| crystal | symmetry | case | theory | remark | ΔE_sub [eV] |
|---|---|---|---|---|---|
| MgZr6Al | No. 123 | gallium-for-aluminum substitution (Ga_{Al}), 1-in-4 replacement | r2SCAN+SOC | - | -0.12 |
| zinc blende CdS | - | palladium-for-cadmium substitution (Pd_{Cd}), 1-in-16 replacement | PBEsol | - | 2.38 |
| YPt2Pd3 | No. 12 | iridium-for-platinum substitution (Ir_{Pt}) (next to 6 Pd and 6 Pt), 1-in-12 replacement | PBEsol | - | 0.41 |
| Zr2Rh2Ag | No. 127 | titanium-for-zirconium substitution (Ti_{Zr}), 1-in-12 replacement | PBEsol | - | 0.31 |
| stannite Cu2ZnSnS4 | - | platinum-for-zinc substitution (Pt_{Zn}), 1-in-4 replacement | MACE-MPA-0 (machine-learned potential) | - | 1.70 |
| Ga4P3Sb | No. 38 | tellurium-for-antimony substitution (Te_{Sb}), 1-in-4 replacement | PET-MAD-S 1.6 (machine-learned potential) | - | -0.27 |
| α-PbO2-type SnO₂ | No. 60 | substitutional Re on the Sn site, 1 in every 8 substituted | mBEEF | doubtful: it includes the strain energy of another functional's geometry | 2.29 |
| zinc blende ZnS | - | bismuth-for-sulfur substitution (Bi_{S}), 1-in-16 replacement | HSE06 | doubtful: it includes the strain energy of another functional's geometry | 4.33 |
| Nb2Mo2S3Se5 | No. 8 | arsenic-for-selenium substitution (As_{Se}) (site 1 of 5), 1-in-15 replacement | r2SCAN+rVV10 | - | 1.57 |
| stannite Ag2ZnSnS4 | - | tungsten-for-tin substitution (W_{Sn}), 1-in-4 replacement | PET-OMat-S (machine-learned potential) | - | 1.06 |
| Ge2N2O | No. 8 | rhodium-for-germanium substitution (Rh_{Ge}), 1-in-12 replacement | r2SCAN-L | doubtful: it includes the strain energy of another functional's geometry | 4.22 |
| Au4Cu4Ge | I4/mmm | Cd substituting for Au, 1 in 12 | PBEsol | - | 0.00 |
| AgCu2O4 | No. 15 | zinc-for-copper substitution (Zn_{Cu}), 1-in-8 replacement | PBEsol | - | -0.66 |
| CdSiP2 | No. 122 | antimony-for-cadmium substitution (Sb_{Cd}), 1-in-8 replacement | HSE06 | doubtful: it includes the strain energy of another functional's geometry | 2.86 |
| Ti3WGe4Si4 | P2 | Hf substituting for Ti (next to 6 Ge, 4 Si, 2 Ti and 2 W), 1 in 6 | r2SCAN+SOC | doubtful: it includes the strain energy of another functional's geometry | 0.17 |
| In4NP2As | No. 1 | lead-for-indium substitution (Pb_{In}) (site 3 of 4), 1-in-16 replacement | r2SCAN | - | 0.95 |
| W2Rh9Ga | No. 123 | silicon-for-gallium substitution (Si_{Ga}), 1-in-4 replacement | HSE06 | doubtful: it includes the strain energy of another functional's geometry | -0.19 |
| MnRh5Se8 | No. 119 | phosphorus-for-selenium substitution (P_{Se}) (next to 4 Rh), 1-in-16 replacement | PBEsol | - | -0.07 |
| Hg5SeTe4 | No. 82 | gallium-for-mercury substitution (Ga_{Hg}) (next to 4 Te), 1-in-15 replacement | r2SCAN | - | 0.03 |
| φ-AgIn2 | No. 140 | titanium-for-indium substitution (Ti_{In}), 1-in-16 replacement | HSE06 | doubtful: the cell isn't fully relaxed | 0.65 |
| fergusonite LaNbO4 | C2/c | Re substituting for Nb, 1 in 4 | LDA | doubtful: it includes the strain energy of another functional's geometry | 4.94 |
| PtNi3Si5 | No. 156 | indium-for-silicon substitution (In_{Si}) (site 5 of 5), 1-in-20 replacement | PET-OMat-S (machine-learned potential) | - | 1.39 |
| AgBC4N4 | No. 215 | antimony-for-boron substitution (Sb_{B}), 1-in-4 replacement | r2SCAN+rVV10 | - | 3.62 |
| Co2Al5 | No. 194 | lead-for-cobalt substitution (Pb_{Co}) (12-fold site), 1-in-8 replacement | r2SCAN | - | 5.25 |
| TiTaIr2 | No. 123 | niobium-for-tantalum substitution (Nb_{Ta}), 1-in-8 replacement | PBEsol | - | 0.04 |
| D024 TiPd3 | - | rhenium-for-titanium substitution (Re_{Ti}) (site 2 of 2), 1-in-12 replacement | PET-OMat-S (machine-learned potential) | - | 3.77 |
| PtPd2Al | Fmmm | Pb substituting for Al, 1 in 8 | PET-OMat-S (machine-learned potential) | - | 2.26 |
| cubic BAs | No. 216 | gallium-for-boron substitution (Ga_{B}), 1-in-16 replacement | PET-OMat-S (machine-learned potential) | - | 0.73 |
| NbSn3S8 | - | zirconium-for-niobium substitution (Zr_{Nb}) in a sheet, 1-in-4 replacement | rev-vdW-DF2 | doubtful: it includes the strain energy of another functional's geometry | -1.80 |
| Ta2Pt3S2Se8 | No. 2 | antimony-for-tantalum substitution (Sb_{Ta}), 1-in-4 replacement | r2SCAN+rVV10 | doubtful: it includes the strain energy of another functional's geometry | 2.46 |
| CuAlSSe | No. 24 | tin-for-aluminum substitution (Sn_{Al}), 1-in-8 replacement | PET-OMAD-S (machine-learned potential) | - | 2.18 |
| Cu2Sb-type MnAlGe | - | copper-for-manganese substitution (Cu_{Mn}), 1-in-8 replacement | HSE06 | doubtful | 0.18 |